Computed values

* bare β-Si3N4 (10-10) surface, surface N atom (bonded to 2 Si, and to C of the adsorbate; level with the adsorbate-free surface's top heavy atom; one of 2 alike) beside intact adsorbed CO, at a coverage of 0.76/nm²: PBEsol ΔSCF on r2SCAN+rVV10 geometries (remark: its lab check passed, but had no case like this; a bond of the surface opens) core-level N 1s binding energy (from the vacuum level of the adsorbate-free surface, calibrated to one measured line) 403.86 eV, core-level N 1s binding-energy shift (relative to the substrate's own line) 0.20 eV
* TiN(111) with a complete NH monolayer at the would-be N positions, surface N atom (bonded to 3 Ti, and to C of the adsorbate; 0.2 Å above the adsorbate-free surface's top heavy atom) beside intact adsorbed CO, at a coverage of 1.08/nm²: r2SCAN ΔSCF on r2SCAN+rVV10 geometries (remark: its lab check passed, but had no case like this; an idealized termination; a bond of the surface opens) core-level N 1s binding energy (from the Fermi level, calibrated to one measured line) 399.33 eV, core-level N 1s binding-energy shift (relative to the substrate's own line) 2.11 eV, initial-state part of the N 1s shift (relative to the substrate's own line) 0.74 eV, final-state (screening) part of the N 1s shift (relative to the substrate's own line) 1.37 eV
* hydroxylated m-HfO2(-111) surface with terminal OH, bridging OH and H2O coverages of 2.3, 2.3 and 2.3 nm⁻², N atom (in C4H12NSi; bonded to 2 C and Si, and to Hf of the surface) of the adsorbed product of the step O-H* + SiH2(NEt2)2 → O-SiH2(NEt2)* + HNEt2, at a coverage of 0.76/nm²: PBEsol ΔSCF on r2SCAN+rVV10 geometries (remark: its lab check passed, but had no case like this; the product may have lower forms) core-level N 1s binding energy (from the vacuum level of the adsorbate-free surface, calibrated to one measured line) 403.63 eV